According to r²SCAN on r²SCAN+rVV10 geometries, a surface F atom (bonded to Hf; 1.8 Å below the adsorbate-free surface's top heavy atom) beside intact adsorbed EtSH on amorphous HfO2 surface at a coverage of 6.7 F atoms per nm² (adsorbed at an areal density of 0.84/nm²) (remark: one small patch, and a learned potential made the glass; the surface is metastable, as it has a lower form) has a Q_Bader of F (ground state) of -0.75 e and a QTAIM charge of F in the presence of the core hole, including the hole's charge of 0.01 e. According to r²SCAN on r²SCAN+rVV10 geometries, an F atom (in F5W; bonded to W; accepting an H bond from O; one of 5 alike) of the adsorbed product of the step O-H* + WF6 → O-WF5* + HF on OH/H-terminated Si0.5Ge0.5(100) (OH on Si and H on Ge of each dimer, alternating sides along the row) (adsorbed at an areal density of 0.82/nm²) (remark: one random arrangement of the alloy; the product may have lower forms; less sure, as electrons probably drifted into a level that the hole pulls down) has a QTAIM charge of F in the presence of the core hole, including the hole's charge of 0.01 e and an increase in the adsorbate's Bader electron population with the core hole (an overestimate of the charge transfer) of 0.34.